[r2SCAN] V2TiO4 (space group P-3m1, trigonal): net magnetic moment = 0.0 μB per atom
[r2SCAN] PtRh2Co3 (space group Cmcm, orthorhombic): formation energy = 0.0 eV per atom
[r2SCAN+rVV10] InTaF8 (space group P321): volume = 13 Å³ per atom
[r2SCAN] Co9Ta2Ti (space group P4/mmm, tetragonal), (113) slab: surface energy = 2.5 J/m²
[r2SCAN+rVV10] CaPb3Se4 (space group Pm-3m), (110) surface: surface energy = 0.5 J/m²
[r2SCAN] Hf2Se3 (space group Fddd, orthorhombic): density = 8.78 g/cm³, energy above competing phases = 40 meV/atom, cohesive energy = 5.49 eV/atom, states at Fermi level = 0.40 per eV per atom
[r2SCAN] Fe2Ta3Si (space group P-1, triclinic): density = 13.06 g/cm³, energy above competing phases = 16 meV/atom, cohesive energy = 6.66 eV/atom, states at Fermi level = 0.50 per eV per atom
[r2SCAN] NiAl3SiN5 (space group P-42m): density = 3.94 g/cm³, energy above competing phases = 50 meV/atom, cohesive energy = 5.63 eV/atom
[r2SCAN] Ge2WN4 (space group P6_3/mmc, hexagonal): formation energy = -0.4 eV per atom
[r2SCAN] Ti2MgSe3 (space group P6_3/mmc, hexagonal): formation energy = -1.3 eV per atom
[HSE06] AlSi3C3N (space group P3m1, trigonal): calculated band gap = 3.6 eV
[r2SCAN] ScMgCCl (space group P63mc): volume = 17 Å³ per atom